First-principles data

Compound & Case & Method & Remark & Chain tilt angle from the surface normal [deg] \\
\hline
bare (0001)-oriented α-Al₂O₃ substrate & ordered monolayer of the amine C12H27N (R-NH2 → RNH2*, R = dodecyl), 5.11 × 10¹⁴ molecules/cm², 1 per cell & rev-vdW-DF2 & this kind of calculation missed its lab check; such tilts were far too large & 32 \\
unmodified HfO₂(-111) in the monoclinic phase & ordered monolayer of the thiol C10H5F17S (R-SH → RS* + H*, R = 1H,1H,2H,2H-perfluorodecyl, H* on a surface anion), 2.29 × 10¹⁴ molecules/cm², 1 per cell & rev-vdW-DF2 & this kind of calculation missed its lab check; such tilts were far too large & 53 \\